SiH₃N(CH₃)₂ adsorbed on the Si-terminated (112) surface of tetragonal MoSi₂
functional: r2SCAN+rVV10//rev-vdW-DF2
remark: the same calculation in rev-vdW-DF2 missed its lab check on binding energies
harmonic-oscillator adsorption free energy at 10 Pa, 200 °C: 0.02 eV
harmonic-oscillator adsorption free energy at 10 Pa, 300 °C: 0.30 eV
harmonic-oscillator adsorption free energy at 10 Pa, 400 °C: 0.57 eV

appearance of F⁺ from gaseous SeOF under electron impact (co-products: SeO + 2 e⁻)
functional: r2SCAN-D4//ωB97X-D3(BJ)
remark: not checked against measurements
thermochemical threshold at 0 K: 20.97 eV

dipolar dissociation (DD) channel e⁻ + SiHFI → H⁻ + [SiFI]⁺ + e⁻ (gas phase)
functional: CCSD(T)//ωB97X-D3(BJ)
remark: not checked against measurements
thermochemical threshold at 0 K: 10.65 eV

excess oxygen atom in a-W₄N, one simulation cell, energetically preferred site, four W atoms at 2.01, 2.02, 2.07 and 2.10 Å, ZPE neglected
functional: PBEsol on rescaled r2SCAN geometries
remark: not checked against measurements; a learned potential made the glass
energy change per atom on dissolving from triplet O₂ gas into the most stable site: -2.49 eV